Computed values

MgSn2O3 (No. 36)
functional: MACE-MPA-0 (machine-learned potential)
ΔH_f: -1.82 eV per atom

HfSn3S2Se6 (No. 156), (0001) biaxial strain, ε_∥ = +1.6%, ε_⊥ = 0
functional: HSE06@PBE
computed lowest direct band-gap energy E_dir: 1.589 eV

Mg6S5Te (P3m1)
functional: PBE
ΔH_f: -1.32 eV per atom

Sn6PbSi3 (Cm), -3% uniaxial strain along [100]
functional: r²SCAN+D3(BJ)
D(E) averaged from about 0.2 eV below to about 0.2 eV above E_F: 0.025 states/eV per atom

Ba2SbVO6 (No. 123), FM state
functional: PBE
ΔH_f: -2.29 eV per atom

Sc7InN8 (No. 12)
functional: PBEsol
computed lowest direct band-gap energy E_dir: 0.372 eV

LaLuAl2O6 (No. 121)
functional: PBE
remark: without LO-TO splitting
highest optical phonon frequency at Γ: 736 cm-1

MnFePtNi (No. 47)
functional: r²SCAN+rVV10
remark: doubtful: it includes the strain energy of another functional's geometry
ΔH_f: -0.31 eV per atom